Mn3FeN4 in I-42m by r²SCAN => spin-wave stiffness coefficient 495 meV Å², exchange stiffness constant A_ex 16 pJ/m
quadruple perovskite SrCu3Ru4O12 by r²SCAN => spin-wave stiffness coefficient 382 meV Å², exchange stiffness constant A_ex 3.7 pJ/m
CrMn2Rh in P4/mmm by r²SCAN (remark: may be wrong, to judge by measurements) => spin-wave stiffness coefficient 870 meV Å², exchange stiffness constant A_ex 31 pJ/m
Ni2Ir in Cmcm by r²SCAN => spin-wave stiffness coefficient 452 meV Å², exchange stiffness constant A_ex 9.9 pJ/m